Computed values

With r2SCAN, we obtain for U2Mn3Si5 [P4/mnc] a density of states at the Fermi energy of 0.74 per eV per atom.
Calculations on K4CaCe3S8 [R-3m] with r2SCAN+rVV10 yield an EF-referenced center of mass of the occupied S 3p partial DOS of -2.48 eV.